Formula & Symmetry & System & Theory & Remark & Result \\
\hline
near-interface Si_C defect in SiO2/4H-SiC(11-20) & - & 4-fold Si-coordinated site in 4H-SiC, 2.0 Å away from interface 2 & HSE06 hybrid DFT & one site in one model; a metastable level; includes a wider rearrangement of the stack; not converged with the cell's size; its depth differs with its charge; this method missed its lab check & transition level above valence band of 4H-SiC (+2/+1) 1.30 eV; transition level below conduction band of 4H-SiC (+2/+1) 1.83 eV; transition level above valence band of amorphous SiO2 (+2/+1) 3.42 eV; transition level below conduction band of amorphous SiO2 (+2/+1) 4.05 eV \\
an O vacancy with added 2 H near the interface of amorphous HfO2 on amorphous In2O3 & - & 6.5 Å into the amorphous In2O3 from interface 1 & HSE06 hybrid DFT & one site in one model; one charge is only metastable; the passivant doesn't stay bonded at the defect; a nearby site is lower; a lower state of another sort isn't counted; includes a wider rearrangement of the stack; an unsure charge correction; this method missed its lab check & transition level above valence band of amorphous In2O3 (+4/+2) 3.15 eV \\
Si-terminated MoSi2(10-11) slab (hexagonal bulk structure) with CH2CHCCH adsorbed & - & - & RPBE//rev-vdW-DF2 & the same calculation in rev-vdW-DF2 missed its lab check on binding energies & harmonic free energy of adsorption at 10 Pa (200 °C) -0.86 eV; harmonic free energy of adsorption at 10 Pa (300 °C) -0.54 eV; harmonic free energy of adsorption at 10 Pa (400 °C) -0.21 eV \\
electron-induced heterolytic dissociation PtBr(CO) → PtBr⁻ + CO⁺ in the gas phase & - & - & CCSD(T)//ωB97X-D3(BJ) & not checked against measurements; includes a large, rough spin-orbit shift & thermochemical threshold energy at 0 K 14.09 eV \\
Ge dangling bond (backed by three Ge) with added H near the interface of GeO2 on Ge(001) (model 2) & - & in the germanium, 2.3 Å away from interface 1 & r2SCAN meta-GGA & one site in one model; a lower structure may be missing; not checked against measurements & binding energy (positive if bound) relative to interstitial H 8.6 Å into the Ge (Fermi level at the VBM of Ge) 2.01 eV; binding energy (positive if bound) relative to interstitial H 8.6 Å into the Ge (Fermi level at mid-gap of Ge) 2.01 eV; binding energy (positive if bound) relative to interstitial H 8.6 Å into the Ge (Fermi level at the CBM of Ge) 1.83 eV \\
BN & F-43m & As_B at the ISF on the (111) plane, in the q = 0 charge state & r2SCAN meta-GGA & - & Bader charge of As (on the site nearest the fault plane) 1.57 e; distance from As to its nearest atom (on the site nearest the fault plane) 1.84 Å; Bader charge of As (far from the fault) 1.61 e; distance from As to its nearest atom (far from the fault) 1.812 Å; relaxation volume (far from the fault) 12.2 Å³ \\
the reaction CH3OH* + F* → CH3O* + HF* on Mo(321) & - & - & r²SCAN+rVV10//rev-vdW-DF2 & the same calculation in rev-vdW-DF2 missed its lab check & activation barrier from the separately adsorbed reactants 0.82 eV \\
OH_Se in free-standing monolayer 1T-PtSe2 & - & - & r²SCAN+rVV10 & not checked against measurements & formation energy when neutral (from O2 gas, H2 gas and solid Se) -0.49 eV \\